Calculated properties

According to r²SCAN+rVV10, the reaction GaI3* → GaI3(g) at the added Ga atom (originally bonded to 6 F) on (01-12) surface of GaF3 with one extra GaF3 unit (surface unit cell of 2.01 nm²) (remark: not checked against measurements; a state may be metastable) has an energy change on desorption of the etch product of 2.04 eV.
According to ωB97X-D3(BJ), the gas-phase ligand exchange WBr5 + SiH2Cl2 → WBr4Cl + SiH2BrCl has an entropy of activation at 298 K and 1 bar (doublet pathway, from separated reactants) of -188.2 J/(mol K) and a ΔZPE‡ (doublet, relative to separated reactants) of 2.9 kJ/mol.
According to r²SCAN+rVV10//rev-vdW-DF2, the reaction SiH2I2* → SiHI2* + H* on Si-terminated CoSi2(111) precovered with 3.4 acac per nm² (1.49 nm² cell, acac: acetylacetonate) (remark: the same calculation in rev-vdW-DF2 missed its lab check on clean surfaces' barriers; the layer has a lower arrangement that the search missed; the surface itself rearranges; counts from the reactant's rearranged layer; the top may be too high, as its layer is in a higher form than the reactant's; the clean surface's cell may differ in width; the clean surface's value is doubtful) has a ΔETS relative to the clean surface (gas-phase reference for both) of 2.13 eV.
At the RPBE//r²SCAN+rVV10 level, the reaction I(g) → I(surface) on bare Nb(110) following iodine adsorption, 1.1 × 10¹⁴ cm⁻² I added (surface unit cell of 0.92 nm²) (remark: r2SCAN+rVV10 missed its lab check) shows a mean reaction energy between zero coverage and this coverage of -3.43 eV.
According to RPBE//rev-vdW-DF2, the reaction Ti(N(CH3)2)3(Cp)* → Ti(N(CH3)2)3* + (Cp)* on Si-terminated C54-TiSi2(111) precovered with 7.7 CH3 per nm² (1.82 nm² cell) (remark: the surface itself rearranges; only an estimate, as no saddle converged) has a transition-state energy relative to the gas-phase reactant of 2.96 eV.
At the rev-vdW-DF2 level, (CH3)3CNH2 on acac-precovered Mo(110) (2.3 acac/nm²) (1.75 nm² cell, acac: acetylacetonate) (remark: the layer has a lower arrangement that the search missed) shows a net atoms-in-molecules (AIM) charge of the adsorbate of 0.04 e, a work function change upon adsorption, ΔΦ of -0.33 eV and a maximum harmonic vibrational wavenumber of the adsorbate of 3327 cm^-1.
According to DFT-HSE06, a pair made of substitutional Cl on the O site and substitutional Nb on the Zr site in m-zirconia (charge -1, spin 1/2, on the O site with 3 Zr at a mean 2.09 Å, about C1 symmetry, nucleus: O with 3 Zr at 2.09 to 2.26 Å and 1 Nb at 2.18 Å, 2.18 Å from the atom with the most spin) has an oxygen-17 hyperfine interaction tensor eigenvalue closest to zero of 0.35 MHz, a ¹⁷O principal hyperfine coupling constant (middle by magnitude) of 4.39 MHz, a largest-magnitude principal value of the ¹⁷O hyperfine tensor of -8.78 MHz and a core spin-polarisation contribution to A_iso(¹⁷O) of 2.13 MHz.
At the HSE06 on r²SCAN geometries level, the nearest metal to an H on metal at an O vacancy holding one H (charge -1; with two electrons trapped on metals) in amorphous In2O3 (remark: such values missed their lab check, which had only other elements; a learned potential made the glass; most sites may ionize in a larger cell; some sites aren't minima in HSE06; some sites include a lasting rearrangement of the glass; most sites are probably less stable than at charge +1) shows an absolute value of C_Q(¹¹⁵In), averaged over 9 In-occupied sites of 299 MHz, a magnitude of the ¹¹⁵In NQCC C_Q, lowest of 9 In-occupied sites of 147 MHz, a largest absolute ¹¹⁵In quadrupole coupling constant C_Q among 9 sites where the atom is In of 462 MHz, a standard deviation (1σ) of the magnitude of the ¹¹⁵In quadrupolar coupling constant C_Q over 9 In sites of 104 MHz, an average of abs(C_Q) for indium-115 over the 4 sites where it is bound to 4 O and 1 H of 323 MHz and an average of abs(C_Q) for indium-115 over the 4 sites where it is bound to 5 O and 1 H of 296 MHz.
At the r²SCAN-D4//ωB97X-D3(BJ) level, the gas-phase dissociative ionization e⁻ + CoCp(CO)(SMe2) → Co(CO)(SMe2)⁺ + Cp + 2 e⁻ (remark: not checked against measurements; a ground state's spin is unsure) shows a thermochemical reaction threshold ΔE(0 K) of 9.52 eV.
At the r²SCAN+rVV10//rev-vdW-DF2 level, the reaction ZrBr3* → ZrBr2* + Br* on Al-terminated D023-ZrAl3(110) (remark: this method puts whole depositions too far uphill) shows a surface reaction energy ΔE, each adsorbate in its own cell of -0.30 eV.
According to r²SCAN-D4/SMD//B3LYP-D4, the aqueous cleavage of the Si-O bond of Si(OH)F2-OH by HO2⁻ (keeping its O-O bond) (microsolvated by 3 extra waters, 1 mol/L etchant, associative route) (remark: this method missed its lab check) has an overall free-energy barrier ΔG‡ (25 °C, largest climb from the reactants or any earlier minimum, even an off-pathway one) of 82.5 kJ/mol and a lg(k/s⁻¹) per bond from Eyring theory at 25 °C and c(etchant) = 1 mol/L of -1.7.
According to DFT-PBEsol, one Ir adatom on the Ti(0001) surface biaxially compressed by 3% (remark: a lower site may have been missed; the program warned about an electronic state; the clean slab's structure differs between functionals) has a shortest adatom–Ti bond length at the global-minimum site of 2.37 Å, a zad − z_top(clean) at the lowest-energy site of 1.25 Å and a magnitude of the Hirshfeld atomic spin population N↑ − N↓ of the adatom at the minimum-energy site of 0.00 μB.
According to DFT-HSE06, a pair made of substitutional Ba on the Hf site and an O-site vacancy in monoclinic hafnium oxide (charge -3, spin 1/2, on the O site with 3 Hf at a mean 2.08 Å, about C1 symmetry, nucleus: Ba with 7 O at 2.39 to 3.08 Å, part of the defect, 3.39 Å from the atom with the most spin) (remark: the isotropic part lacks core polarization) has an isotropic ¹³⁷Ba hyperfine coupling a of -4.59 MHz and an anisotropic ¹³⁷Ba hyperfine parameter b (A∥ = a + 2b) of 7.89 MHz.
According to ωB97X-D3(BJ), the post-reactive complex for In(CH3)3 + SiF4 → In(CH3)2F + SiF3CH3 (ligand exchange, gas phase) (calculated as a singlet) has an entropy relative to the separated reactants at 298 K and 1 bar of -158.4 J/(mol K), a bond length d_In–F of the additional bond between the two reacting species of 2.30 Å, a Mayer bond index of the additional In–F bond joining the two reactants of 0.19 and a sum of Hirshfeld charges on the atoms of the first reactant of 0.37 e.
At the DFT-PBEsol level, Pca2₁ Hf0.5Zr0.5O2 with 6.25% Sn on the cation sites ((111)-oriented film at -2% epitaxial strain, biaxial, one Hf15Zr15Sn2O64 special quasirandom structure, uniform switching through the t-phase) (remark: not checked against measurements) shows a ferroelectric switching energy barrier of 43.7 meV per formula unit, an energy offset of the reversed-polarization state from the starting state, without dopant migration of -1.7 meV per formula unit and a switched charge density along c divided by two (Ps) of 57.1 μC/cm2.
At the r²SCAN on r²SCAN+rVV10 geometries level, a surface Cu atom (bonded to 9 Cu, and to Cl and Mo of the adsorbate; 0.2 Å above the adsorbate-free surface's top heavy atom; one of 2 alike) beside the adsorbed product of the step MoO2Cl2 → MoOCl2* + O* on bare Cu(111) (coverage 1.14 per nm²) (remark: not fully relaxed in its magnetic state; the product may have lower forms) shows a Q_Bader of Cu (ground state) of 0.14 e, a Bader charge of Cu with the core hole (hole charge included) of 0.65 e and a range of initial-state Cu 2p3/2 core-level shifts among like atoms (max − min) of 0.14 eV.
According to DFT-HSE06, oxygen interstitial close to the amorphous HfO2/amorphous Al2O3 interface (0.1 Å into the amorphous Al2O3 layer from interface #2, charge-0 geometry bonded to 1 Al + 2 Hf + 1 O, charge--2 geometry bonded to 1 Al + 2 Hf) (remark: one site in one model; a metastable level; not converged with the cell's size; this method missed its lab check; includes rebonding) has a vertical CTL (-1 → -2) referenced to the VBM of a-HfO2 of 3.44 eV, a Franck-Condon shift in the final state of the -1 → -2 charge transition of 2.02 eV and a mass-weighted distortion ΔQ (-1/-2) of 18.4 amu^½ Å.
At the rev-vdW-DF2 level, the reaction Ru(acac)2(CO)2* → Ru(acac)(CO)2* + acac* on Ru(0001) precovered with 5.0 CH3 per nm² (1.59 nm² cell, acac: acetylacetonate) (remark: this method missed its lab check on clean surfaces' barriers; any barrier to entering the layer is left out) shows a transition-state energy relative to the gas-phase reactant of -0.11 eV.
At the DFT-r2SCAN level, Pca2₁ Hf0.5Zr0.5O2 with 6.25% Ce on the cation sites (ε = +3% (biaxial), (001) film, Hf15Zr15Ce2O64 SQS supercell, uniform P reversal, oxygen moving across the cation planes via a Pbcm structure) (remark: not checked against measurements) shows a ferroelectric switching energy barrier of 182.8 meV per formula unit, an energy offset of the reversed-polarization state from the starting state, without dopant migration of 0.3 meV per formula unit and a switched charge density along c divided by two (Ps) of 78.2 μC/cm2.
At the ωB97X-D3(BJ) level, the transition state of the gas-phase ligand exchange RhCl3 + In(CH3)3 → Rh(CH3)Cl2 + In(CH3)2Cl (singlet path) shows a magnitude of ν_imag of 99 cm^-1, a bond length d_Rh–In of the additional bond between the two reacting species of 2.87 Å, a Mayer bond index of the additional Rh–In bond joining the two reactants of 0.12 and a sum of Hirshfeld charges on the atoms of the first reactant of -0.24 e.
At the LAK ΔSCF on r²SCAN geometries level, an In atom (neighbours O at 2.09, 2.10, 2.13, 2.30 and 2.38 Å; H at 1.81 Å; nearest metal Ga at 3.00 Å; 1.81 Å from the defect) at interstitial H (charge -1; as H on metal; nearest metals In at 1.8 Å, Ga at 1.9 Å, Ga at 2.6 Å, In at 2.7 Å and Ga at 3.2 Å) in amorphous In-Ga oxide (In:Ga = 1:2) (remark: not checked against measurements; a learned potential made the glass; usually not the lowest form at this charge; without the cell's charged background, about 0.2 eV higher per unit of positive charge) shows an In 3d chemical shift in binding energy, referenced to the average of all In sites in the defect-free film of -0.23 eV.
According to rev-vdW-DF2, an ordered monolayer of the carboxylic acid C5H10O2 (R-COOH → RCOO* + H*, R = butyl, H* on a surface anion) on bare tetragonal SrTiO3(001), SrO-ended (coverage 4.95 molecules nm⁻², 3 per surface cell) (remark: not checked against measurements) has a ΔE_rxn per molecule (vs uncoated surface + gas, negative if favourable) of -2.21 eV and an area-normalized reaction energy with respect to the uncoated substrate and the vapor (negative values favorable) of -11.0 eV/nm².
At the HISS level, N on O's site in hexagonal La2O3 (space group P-3m1) (net spin 0 μB at charge +7 and 1 μB at charge +6, in a metastable form at charge +6) (remark: it has rearranged away from the named sites; one charge is never the lowest (negative U); an unsure charge correction; this method missed its lab check) shows a (+7/+6) CTL above the VBM of 4.26 eV and a (+7/+6) CTL below the CBM of 1.64 eV.
At the rev-vdW-DF2 level, SiHCl2 on Ni/Si-terminated NiSi(111) with 8.6 preadsorbed CO per nm² (1.16 nm² surface supercell) (remark: the layer rearranges into a higher form than its reference, and a lower one may exist) shows a net atoms-in-molecules (AIM) charge of the adsorbate of 0.01 e, a work function change upon adsorption, ΔΦ of 0.01 eV and a maximum harmonic vibrational wavenumber of the adsorbate of 2209 cm^-1.
According to PBEsol on rescaled r²SCAN geometries, S trapped at a vacancy of Zr in ZrN (space group Fm-3m) (remark: not checked against measurements; the lowest interstitial has a host atom off its site, which may take a high barrier to reach; in the undisturbed crystal it would dissolve less, bind to vacancies much more strongly and perhaps move faster; the small cell strains the interstitial, raising its energy) has a base-10 logarithm of the number of vacancies per host atom needed to bind half of the sulfur atoms at 100 °C of -33.7, a base-10 logarithm of the number of vacancies per host atom needed to bind half of the sulfur atoms at 400 °C of -18.7 and a base-10 logarithm of the number of vacancies per host atom needed to bind half of the sulfur atoms at 800 °C of -11.8.
According to HSE06-D3(BJ)//r²SCAN+rVV10, the etch reaction MgCl2(s) + 2 SMe2(g) → MgCl2(SMe2)2(g) of MgCl2(s) (space group R-3m) (remark: only r2SCAN+rVV10 has a lab check's verdict) has an energy of the overall reaction per atom removed of 0.80 eV.
At the r²SCAN ΔSCF on r²SCAN+rVV10 geometries level, a surface Ta atom (bonded to 5 N, and to N of the adsorbate; 0.3 Å below the adsorbate-free surface's top heavy atom; Ta-N 2.08 to 2.45 Å, Ta-adsorbate N 1.93 Å) beside reacted W(NtBu)2(NMe2)2 (split into C10H24N3W (on N and Ta) and C2H6N (on Ta)) on distorted form of the adsorbate-free c-TaN(100) surface (surface coverage 0.65 nm⁻²) (remark: its lab check passed, but had no case like this; the thin slab distorts; the surface is metastable, as it has a lower form; the slab is probably too thin, so it may be 0.4 eV off; its calibration, in a metal, may not carry over; other products may be lower) shows a Ta 4f7/2 binding energy (referenced to the Fermi level, calibrated to one measured line) of 24.66 eV.
According to HISS, a Si dangling bond (backed by two Si and one Ge, a model of the Pb1 centre) near the interface of Si0.5Ge0.5(001)/SiO2 interface with Si0.5Ge0.5 pseudomorphically strained to Si (1.0 Å into the Si0.5Ge0.5 from interface 1, total charge -1, reaction: Si-H + H in a bond of the channel → bare Si + H2) (remark: one path at one site in one model; the bonds that change differ from those named; the products have a lower arrangement; the same calculation in HSE06 missed its lab check) has a reverse barrier of 1.26 eV and an energy of the final state relative to the initial state of 0.19 eV.
At the level of a mean-field microkinetic model on optB88-vdW//rev-vdW-DF2 (worse than guessing on published processes), thermal ALD of ScSi on Sc/Si-terminated ScSi(010) (axes c < a < b) from ScCp2Cl, then Si2Cl6, then H2 (doses: 10 Pa for 2 s then 100 Pa for 10 s then 100 Pa for 10 s, with 5 s purges) (remark: this model missed its lab check; the model has no silicide that is richer in Si; the model has no sink for the precursor's carbon, so any that stays limits growth; some by-products' volatility is assumed; saturation is unsure, as dense layers rebuild the surface; no growth of ScSi, with solid SiC favoured; that may be false, as this functional puts deposition too far uphill) shows a net number of Sc atoms deposited per unit area per cycle at 200 °C of 0.00 atoms/nm² and a net number of Sc atoms deposited per unit area per cycle at 300 °C of 0.00 atoms/nm².
According to binary-encounter-Bethe (BEB) theory on G0W0 levels//ωB97X-D3(BJ), gaseous FeBr(CO)4 (name: bromotetracarbonyliron) (remark: not checked against measurements) has a total cross section for ionization by electron impact at 10 eV of 0.283 Å², a total cross section for ionization by electron impact at 12 eV of 1.22 Å², a total cross section for ionization by electron impact at 15 eV of 2.64 Å², a total cross section for ionization by electron impact at 20 eV of 5.68 Å², a total cross section for ionization by electron impact at 30 eV of 11.5 Å² and a total cross section for ionization by electron impact at 50 eV of 17.0 Å².
At the rev-vdW-DF2 level, the band of the antisymmetric C-H stretch of CH2 bonded to two C (2 modes per cell) at the reacting site after the step O-H* + SiMe3(NC4H8) → O-SiMe2(NC4H8)* + CH4 on amorphous SiO2 with 4.1 OH/nm² (1.5 nm² supercell) (remark: such values missed their lab check in r2SCAN+rVV10; one small patch, and a learned potential made the glass; the product may have lower forms) shows an ω_harm (intensity-weighted mean) of 3019 cm^-1.
At the r²SCAN with HSE06 band edges level, interstitial Na in Al8SbAs7 (space group F-43m) (an ordered alloy, with the pure elements as reservoirs) (remark: a lower state may be missing; not checked against measurements) shows a defect formation energy E^f for a mid-gap Fermi level of 0.54 eV and an energetically most favorable charge state, Fermi level halfway between VBM and CBM of 1 e.